First-principles data

mBEEF run on CrB-type yttrium monosilicide (space group Cmcm), Sn on the Si site, 1 in 16 (remark: doubtful: it includes the strain energy of another functional's geometry) finished: substitution energy = 0.43 eV
r2SCAN+SOC run on trigonal CV2 (space group P-3m1), Au on the vanadium site, 1 in 18 finished: substitution energy = 2.99 eV
hybrid DFT (HSE06) run on hexagonal Mg6ZnAl (space group P-6m2), Hg on the Al site, 1 in 6 (remark: doubtful: it includes the strain energy of another functional's geometry) finished: substitution energy = -0.74 eV
hybrid DFT (HSE06) run on tetragonal Sc2IrAg (space group P4/mmm), Ru on the Ir site, 1 in 8 finished: substitution energy = 0.79 eV
DFT (PBEsol) run on monoclinic SrAsH (space group P2_1/m), Se on the As site, 1 in 16 (remark: doubtful) finished: substitution energy = -0.48 eV
vdW-DF2 run on CsRbCd2Sb2 (space group P4mm), Te substituting for Sb (site 1 of 2), 1 in 8 (remark: doubtful: it includes the strain energy of another functional's geometry) finished: substitution energy = -0.98 eV
DFT (PBEsol) run on hexagonal Ba5Ga5Sn (space group P-6m2), Sr on the Ba site (14-fold site), 1 in 15 finished: substitution energy = 0.12 eV
rVV10 run on trigonal ordered Ga0.875Al0.125Te0.5Se0.5 (space group P3m1), Si on the Ga site (site 5 of 7), 1 in 21 finished: substitution energy = 1.27 eV